Simulation summary

| compound | symmetry | functional | remark | formation enthalpy [eV per atom] | expt. |
|---|---|---|---|---|---|
| CuAg2Se | C2/m | MACE-MPA-0 (machine-learned potential) | - | 0.0 | - |
| RbCd2Zn2As3 | P-4m2 | PET-OMat-S (machine-learned potential) | - | -0.2 | - |
| In4Ta2O11 | P-1 | GGA-PBEsol | - | -2.1 | - |
| PS3F | Pc | DFT-LDA | doubtful: it includes the strain energy of another functional's geometry | -0.7 | - |
| BaSrCa4O6 | C2/m | GGA-PBEsol | - | -2.9 | - |
| TaRh | P4/nmm | DFT-LDA | doubtful: it includes the strain energy of another functional's geometry | -0.4 | - |
| MgGeF6 | P-31c | SCAN | doubtful: it includes the strain energy of another functional's geometry | -3.1 | - |
| Zr3HfO8 | Pmm2 | MACE-MPA-0 (machine-learned potential) | - | -3.5 | - |
| SrSiCl6 | Fm-3m | HSE | - | -1.5 | - |
| Cr2TaMoC4 | Pmm2 | WC | doubtful: it includes the strain energy of another functional's geometry | -0.1 | - |
| Hg2Al2SeTe3 | C2 | GGA-PBEsol | - | -0.2 | - |
| Cs2CeCl6 | Fm-3m | PET-OMat-S+D3(BJ) (machine-learned potential) | - | -2.3 | Cs2CeCl6 (phase not stated): formation enthalpy = -1974.1 kJ/mol, or -2.2733 eV/atom (298 K) |
| Y4SeTe2 | R-3m | DFT-LDA | doubtful: it includes the strain energy of another functional's geometry | -1.3 | - |
| Cd3Cu3TeS3Se2 | Cm | SevenNet-l3i5 (machine-learned potential) | - | -0.3 | - |
| FeCo4Ni8 | C2/m | SevenNet-l3i5 (machine-learned potential) | - | 0.0 | - |
| V2Rh3Pt | Cmmm | GGA-PBEsol | - | -0.4 | - |
| Ir6GaAl5 | Cmmm | AM05 | doubtful: it includes the strain energy of another functional's geometry | -0.8 | - |
| Zr8Mo | I4/mmm | r²SCAN | - | 0.1 | - |
| Fe2VCSn | P4/mmm | PET-OMat-S (machine-learned potential) | not the ground state | -0.1 | - |
| ScGa2AlN4 | Pmm2 | r²SCAN | - | -1.2 | - |
| MoMnGe | P-62m | WC | doubtful: it includes the strain energy of another functional's geometry | -0.1 | - |
| TiWAs | P-62m | MS-B86bl | doubtful: it includes the strain energy of another functional's geometry | -0.5 | - |
| ScSbTe | P4/nmm | GGA-PBEsol | - | -0.9 | - |
| Ti2WMn3 | P4/mmm | r²SCAN | - | -0.1 | - |